Calculations on ZrCl4 adsorbed on F-bearing α-quartz SiO2(0001) (9.7 F per nm²) (coverage 0.70 × 10¹⁴ cm⁻², molecular state) with RPBE-D3//r²SCAN+rVV10 (remark: not checked against measurements) yield an adsorption energy E_ads (negative = exothermic) of -0.30 eV.
With ωB97M-V//r²SCAN+rVV10, we obtain for Pt(MeCp)Me3 adsorbed on hydroxylated bixbyite In2O3(111), with 3.4 bridging OH per nm² (coverage 0.56 × 10¹⁴ cm⁻², molecular state) (remark: not checked against measurements) an adsorption energy E_ads (negative = exothermic) of -1.04 eV.